According to r2SCAN+rVV10, a free-standing (010) film of 6 cation layers cut from polar orthorhombic (Pca21) HfO2 (polar axis c, with 3 H2O taken up on each face per 26 Å² cell) (remark: this method missed its lab check; the bare film is only metastable) has a ΔE_ads per H2O vs. the bare slab (exothermic if negative) of -1.578 eV. According to HSE06, the Zr-vacancy pair (Zr_Si–V_Si) in α-quartz silica (P3_221) (most stable configuration of each charge state) (remark: the supercell may bias an open shell's anisotropy; depends on the cell's size; not checked against measurements) has a lowest diagonal component of the elastic dipole tensor in its principal axes, for charge state -1 and a Fermi level at the valence band edge (positive if it swells the crystal) of -11.6 eV, a P_2 (principal elastic dipole components ordered P_1 ≤ P_2 ≤ P_3, positive = expansive), q = -1, E_F = E_VBM of 2.4 eV and a most positive principal value of the elastic dipole tensor for charge state -1, Fermi level pinned at the VBM (positive for an expansive defect) of 11.9 eV.